First-principles data

Calculations on a recoil event initiated on the silicon sublattice of silicon (Fd-3m, #227) (primary knock-on atom with 4 bonds to Si, given 14.3 eV of kinetic energy along [1 0.47 0.85], 16° from head-on with a bonded neighbor, aimed 0.7 Å wide of the Si atom 2.3 Å ahead, one 144-atom simulation at 0 K) with DFT (r2SCAN) (remark: not checked against measurements) yield an excess potential energy ΔE_pot over the pristine lattice at the trajectory's highest-energy snapshot of 12.26 eV.